Calculated properties

## surface reaction HCN_ads → CN_ads + H_ads on CoSi2(110), Co/Si termination
rev-vdW-DF2 results
remark: not checked against measurements
reaction energy with each species adsorbed separately: 0.37 eV

## the reaction NH3* → NH2* + H* on Ir(111) precovered with 13.6 F per nm², 1.03 nm² cell
RPBE//rev-vdW-DF2 results
forward barrier E_a,fwd, referenced to the adsorbed reactant: 2.32 eV
E_TS − E(separately adsorbed products): 0.80 eV
change in apparent activation energy relative to the clean surface, both measured from the gas phase: -0.48 eV

## amorphous multicomponent oxide with In, Ga and Zn cations in a mole ratio of 2:1:1, O atom (bonded to 2 In and 1 Ga at 1.84 to 2.17 Å), pristine structure from quench run 7
LAK on r²SCAN geometries results
remark: such values missed their lab check; a learned potential made the glass; the sign means little, as η is near 1
C_Q(¹⁷O): -4.43 MHz

## pristine (111) face of Cu2O, ordered monolayer of the phosphonic acid C10H6F17O3P (R-PO(OH)2 → RPO3H* + H*, R = 1H,1H,2H,2H-perfluorodecyl, H* on a surface anion), 1.61 × 10¹⁴ molecules/cm², 1 per cell
r²SCAN+rVV10 on rev-vdW-DF2 geometries results
remark: this kind of calculation missed its lab check; such changes were mostly too negative; a non-stoichiometric surface may be more stable; protons moved, so the layer isn't quite the equation's product; includes a rearrangement of the surface
coating-induced vacuum level shift without band bending: -1.19 eV

## gaseous ScH, name: scandium monohydride
binary-encounter-Bethe (BEB) theory on Hartree-Fock orbitals with an ωB97M-V threshold results
remark: not checked against measurements; its ionization threshold is unsure; Hartree-Fock's electronic state may differ from DFT's; a ground state's spin is unsure; spin-contaminated
total electron ionization cross section at 50 eV: 5.77 Å²
total electron ionization cross section at 70 eV: 5.48 Å²
total electron ionization cross section at 100 eV: 4.97 Å²
total electron ionization cross section at 200 eV: 3.66 Å²
total electron ionization cross section at 500 eV: 2.07 Å²
total electron ionization cross section at 1000 eV: 1.24 Å²

## gaseous TaF5(PMe3)⁻, doublet, anion of: pentafluoro(trimethylphosphine)tantalum
ωB97X-D3(BJ) results
maximum Hirshfeld atomic spin population for F: 0.06
spin population on PMe₃ (Hirshfeld): 0.14

## amorphous multicomponent oxide with In, Ga and Zn cations in a mole ratio of 1:1:2, 12 O atoms (those within 4 Å of the defect) at an O vacancy holding one H (charge +1; as H on metal; the missing O was bonded to 1 In, 1 Ga and 2 Zn; nearest metals Zn at 1.9 Å, Ga at 1.9 Å, In at 2.2 Å, Zn at 2.4 Å and In at 3.4 Å)
r2SCAN results
remark: not checked against measurements; a learned potential made the glass; without the cell's charged background, about 0.2 eV higher per unit of positive charge
mean initial-state O 1s core-level shift (CLS) in binding energy vs. the same atoms without the defect: 0.16 eV

## Mo3Al (space group Pm-3n), interstitial H, another low site, H next to 4 Mo, 1.75 Å from the nearest ideal Mo site
PBEsol on rescaled r²SCAN geometries results
remark: not checked against measurements
energy relative to the most stable r2SCAN site (H with 3 Mo and 1 Al neighbors) excluding zero-point energy: 0.07 eV

## wurtzite Al0.83Sc0.17N doped with 33.3% Ga on the cation sites, zero pressure, single Al24Ga16Sc8N48 SQS realization, lowest switching path found with all atoms free to move independently, 48 f.u.
r2SCAN results
remark: not checked against measurements
ferroelectric switching energy barrier: 90.5 meV per formula unit

## polar orthorhombic HfO2 (space group Pca2_1) with 3.12% of the cations replaced by La and 3.12% by Ta, unstressed, one Hf30LaTaO64 special quasi-random structure, single-domain, long axis labelled 1, positive 3 along the polarization relative to the fluorite parent phase
r2SCAN results
remark: not checked against measurements
C44: 94 GPa
C55: 88 GPa
C66: 130 GPa

## Al(C2H5)3F on Al/Rh-terminated RhAl(110)
optB88-vdW//rev-vdW-DF2 results
remark: the same calculation in rev-vdW-DF2 missed its lab check; a bond is so stretched that an adsorbate may be little more than its pieces
E_form using solid Al and CH4, HF and H2 gases as references: 1.13 eV

## Mn(NH3)6²⁺ (aq), octahedral coordination, spin sextet
B3LYP-D4/C-PCM with no outer waters results
maximum harmonic vibrational wavenumber: 3568 cm^-1

## gaseous Ru(CO)(PMe3), name: carbonyl(trimethylphosphine)ruthenium
ωB97X-D3(BJ) results
remark: a ground state's spin is unsure
vibrational zero-point energy: 3.374 eV

## clean molybdenum (110) surface, reaction MoOCl4 → MoOCl3* + Cl* at a full inhibitor layer of pyridine (bound by pyridine → C5H4N* + ½ H2; 4.6 per nm²), surface cell area 1.54 nm²
optB88-vdW//r²SCAN+rVV10 results
remark: not checked against measurements
energy of the adsorbed products relative to the separated reactants: -2.22 eV

## O at the Cu(111)/Ta2N(0001) coincidence interface (trigonal Ta2N, Ta-terminated), interfacial solute density of one atom per 0.72 nm², 13:9 surface cells in coincidence at 13.9°, Ta2N side strained by -1.2% and -1.2%
r2SCAN results
remark: not checked against measurements; an idealized interface, with no sites tried inside the Ta2N; the conductor would break within itself first
surface segregation energy of an interstitial solute from bulk Cu onto the Cu fracture surface (< 0 when bound): -1.87 eV

## intact Zn–O bond near the amorphous HfO2/amorphous InGaZnO4 interface, 0.4 Å into the amorphous HfO2 from interface 1, total charge 0, reaction: among the atoms of Zn-O + HF, a step that breaks Ga-O, Ga-O, Zn-O, Zn-O, O-H, Hf-O and Hf-O and forms Zn-O, O-H and Hf-O
HSE06 results
remark: one path at one site in one model; a more direct path may be much lower; more than one step, with one saddle converged; not checked against measurements
forward activation energy: 1.97 eV
E_TS − E_FS: 2.23 eV

## H⁺ fragment ion production via e⁻ + GeH2F → GeHF + H⁺ + 2e⁻ in the gas phase
ωB97M-V//ωB97X-D3(BJ) results
remark: not checked against measurements
thermochemical onset at 0 K: 15.22 eV

## Se_S point defect in suspended monolayer 1T-ZrS2
rev-vdW-DF2 results
stable charge state at midgap Fermi level: 0.00 e

## single gas-phase pair of neutral O and Ru atoms, zero of energy at infinitely separated atoms, lowest electronic state obtained
scalar-relativistic CCSD(T) results
remark: not checked against measurements
interaction energy at a separation of 1.3 Å: 0.885 eV
interaction energy at a separation of 1.4 Å: -2.075 eV
interaction energy at a separation of 1.5 Å: -3.614 eV

## Ga2O3 in the amorphous phase, Ga atom (neighbours O at 1.87, 2.01, 2.04 and 2.05 Å; H at 1.52 Å; nearest metal Ga at 3.10 Å; 1.52 Å from the defect) at an O vacancy holding two H (charge 0; as two H on metals; the missing O was bonded to 3 Ga; nearest metals Ga at 1.8 Å, Ga at 1.8 Å, Ga at 2.5 Å, Ga at 3.1 Å and Ga at 3.5 Å)
r2SCAN results
remark: such values missed their lab check; a learned potential made the glass
⁷¹Ga NMR quadrupolar coupling parameter C_Q: -40.3 MHz
η_Q: 0.49

## the reaction CH3C* → CH3* + C* on Al-terminated γ-TiAl(110)
harmonic transition-state theory on r²SCAN+rVV10//rev-vdW-DF2 results
remark: the same calculation in rev-vdW-DF2 missed its lab check on barriers; the slab's lower magnetic state isn't used
log10 of the forward rate coefficient in s⁻¹ at 200 °C: -1.9
log10 of the forward rate coefficient in s⁻¹ at 300 °C: 0.7
log10 of the forward rate coefficient in s⁻¹ at 400 °C: 2.5

## gas-phase reaction HfPh4 → HfPh3 + Ph
a collision-limit estimate on r²SCAN-D4//PBE0-D3(BJ) results
remark: not checked against measurements
log₁₀ of the upper-bound high-pressure-limit rate coefficient in s⁻¹ at 200 °C: -19.2
log₁₀ of the upper-bound high-pressure-limit rate coefficient in s⁻¹ at 300 °C: -12.3
log₁₀ of the upper-bound high-pressure-limit rate coefficient in s⁻¹ at 400 °C: -7.5

## interstitial O2 in low-density a-InGaZnO4 (5.53 g/cm³), E_F = E_CBM, with respect to O2(g), site bordering a void, geometry at charge 0: spin-triplet O2, both O atoms without metal bonds
HSE06 (relaxed in HSE06) results
remark: a learned potential made the glass; not checked against measurements, and a related check on crystals missed; without dispersion; one site in one model; includes a lasting rearrangement of the glass
defect formation energy E^f[X^q] for q = -1: 0.11 eV

## O vacancy occupied by a single H atom in amorphous In-Ga-Zn-O (In:Ga:Zn = 1:3:2), charge state -1, H bonded to Zn (1.57 Å), closest O 2.73 Å away from H
r2SCAN results
remark: a learned potential made the glass; this method's wavenumbers just missed their lab check
harmonic ν_max of H: 1672 cm^-1
q_Bader(H): -0.43 e